DFT results

formula & symmetry & case & method & remark & result \\
\hline
tetragonal TiCoAl & No. 107 & - & HISS & - & N(E) within ~0.2 eV of EF 0.520 states/eV per atom; ⟨vF⟩ 3.390 10⁵ m/s; modulus of rigidity (Hill average) 93.68 GPa; E_Hill 236.6 GPa; elastic stiffness c11 315.3 GPa; elastic stiffness c12 73.45 GPa \\
trigonal Sr2H3Br & No. 164 & - & DFT-r2SCAN & - & calculated density 3.953 g/cm^3; mean NN distance 2.601 Å; a 4.163 Å; cell parameter along the c axis 7.224 Å; avg. NN distance at the Sr site (7 neighbors) 2.580 Å \\
rhombohedral CsNdO2 & No. 166 & at 8 GPa & DFT-r2SCAN & without LO-TO splitting & highest Γ-point phonon frequency 470 1/cm \\
trigonal Cu3AuSn2 & No. 164 & - & DFT-HSE06 & - & V/N 16.8 Å^3/atom \\